compound & case & functional & remark & activation energy E$_a$ for diffusion of the defect with charge +1 between 100 and 400 °C [eV] & log10 of the diffusion prefactor in cm²/s (charge +1, 100 to 400 °C) \\
\hline
interstitial H in amorphous In-Ga-Zn oxide (In:Ga:Zn = 4:1:1) & 174-atom sample no. 3 & HSE06 (relaxed in HSE06) + transition-state theory with r2SCAN prefactors & a learned potential made the glass; the activation energy is too high, to judge by measurements & 1.32 & -1.3 \\